First-principles data

Ag3AlF6 in C2/m, no. 12
functional: r2SCAN+rVV10
shear modulus: 18 GPa
Young's modulus: 51 GPa